- Ni(111) on Zr-ended SrZrO3(010) (orthorhombic perovskite structure): r2SCAN+rVV10 with HSE06 band edges barrier height Φ_Bn 2.18 eV
- Cu(111) on LaGaO3(100) (orthorhombic perovskite structure): r2SCAN+rVV10 with HSE06 band edges barrier height Φ_Bn 1.81 eV
- a-Ti0.6Ga0.4O1.8/GaN: r2SCAN with hybrid band edges (remark: a learned potential made the glass; this method failed a lab check: barrier for electrons) ΔE_c (barrier for electrons) 1.037 eV
- ML PtS2 on a Ti3C2Cl2 electrode: r2SCAN+rVV10 with HSE06 band edges (remark: this method failed a lab check: a barrier's change between two contacts, against spectra) barrier height Φ_Bn 0.441 eV, barrier height Φ_Bp 2.209 eV
- Zr(0001) on LaOCl(001) (matlockite structure): r2SCAN+rVV10 with HSE06 band edges barrier height Φ_Bn 0.96 eV
- Pm-3m ZrRh3(100) on Pm-3m Mg3NF3(100): r2SCAN+rVV10 with HSE06 band edges (remark: this method failed a lab check: a barrier's change between two metals on one substrate) barrier height Φ_Bn 2.14 eV, barrier height Φ_Bp 3.35 eV
- cubic YSb(100)/rhombohedral RbNdS2(10-14) stack: r2SCAN+rVV10 with HSE06 band edges (remark: this method failed a lab check: a barrier's change between two metals on one substrate; 4f levels left out) barrier height Φ_Bn 0.37 eV, barrier height Φ_Bp 2.70 eV
- GaN(10-10) with a Mo3Os overlayer: r2SCAN with HSE06 band edges (remark: this method failed its lab check) barrier height Φ_Bn 1.16 eV, barrier height Φ_Bp 1.99 eV
- AlGaAs2(001) with a ZrB2 overlayer: r2SCAN with HSE06 band edges (remark: this method failed a lab check: a barrier's change between two contacts on one III–V crystal; this method failed a lab check: a barrier's change between two nitrides or other such compounds on Si or Ge) barrier height Φ_Bn 0.56 eV, barrier height Φ_Bp 1.18 eV
- rutile-type IrO2(110)/cubic Ge(100) stack: r2SCAN+rVV10 with HSE06 band edges (remark: this method failed a lab check: a barrier's change between two metals on one substrate) barrier height Φ_Bn 0.64 eV, barrier height Φ_Bp 0.03 eV
- Al(001) on LaOBr(001) (matlockite structure): r2SCAN+rVV10 with HSE06 band edges barrier height Φ_Bn 1.65 eV
- a-Sc0.9Sn0.1O1.55/ML WS2: r2SCAN with hybrid band edges (remark: a learned potential made the glass; this method failed its lab check) ΔE_c (barrier for electrons) 2.176 eV, ΔE_v (barrier for holes) 1.15 eV